First-principles data

Task: estimate the r²SCAN+rVV10 result for a short-circuited Mo(110)/ZrO2(001)/Mo(110) capacitor with a polar Pca2_1 film (8 cation planes thick, bcc Mo strained to fit the film, abrupt single-domain model, polarization counted from cubic fluorite, with 1/2 O added and 1/2 H added for each outermost cation at its top interface, polarized away from the top interface, at the interface that the polarization points away from) (remark: not checked against measurements).
Answer: greatest height of the film's O beyond its outermost cations 1.82 Å